Within HSE06, Fe replacing Sn in rutile SnO2 [P42/mnm] (charge -1, spin 5/2, about D2h symmetry, nucleus: Sn with 6 O at 2.05 to 2.07 Å, 4.76 Å from the atom with the most spin, mean of 4 alike) (remark: the isotropic part lacks core polarization) is found to have an isotropic ¹¹⁹Sn hyperfine coupling a of 0.65 MHz and an axial ¹¹⁹Sn hyperfine coupling b (A∥ = a + 2b) of -0.25 MHz.